Computed values

Compound & Case & Functional & Remark & E$_t$ − E$_v$ (0/-1), a-Si$_3$N$_4$ [eV] \\
\hline
N dangling bond (backed by two Si) near the interface of SiO2 on Si3N4 (model 2) & at a depth of 1.6 Å in amorphous Si$_3$N$_4$ from interface 2 & HSE & one site in one model; this method missed its lab check & 1.10 \\